Simulation summary

Formula  System  Theory  Remark  Total energy difference with respect to the Pca2_1 ferroelectric film [meV per formula unit]
centrosymmetric orthorhombic (Pbcn) HfO2 with Si dopants on 6.25% of the metal sites  clamped to the polar phase's (001) plane at -3% biaxial strain, in its own lowest orientation, one quasi-random Hf30Si2O64 cell  PBEsol  not checked against measurements  -40.1
monoclinic polymorph of Hf0.5Zr0.5O2 (space group P21/c)  clamped to the polar phase's (111) plane at -2% biaxial strain, in its own lowest orientation, one quasi-random Hf16Zr16O64 cell  PBEsol  not checked against measurements; the monoclinic phase is strongly distorted  0.9